Crystal & Case & Functional & Remark & Vertical CTL (+1 → 0) referenced to the VBM of a-Si3N4 [eV] & Energy gained by relaxing the defect in charge state 0 from the geometry of charge state +1 [eV] & Mass-weighted displacement ΔQ between charge states +1 and 0 [amu^½ Å] \\
\hline
N dangling bond (backed by two Si) near the interface of SiO2 on Si3N4 (model 2) & 5.1 Å deep in a-Si3N4, measured from interface 1 & HSE06 & one site in one model; the glass itself may hold the carrier; this method missed its lab check; includes rebonding & 4.14 & 3.85 & 5.8 \\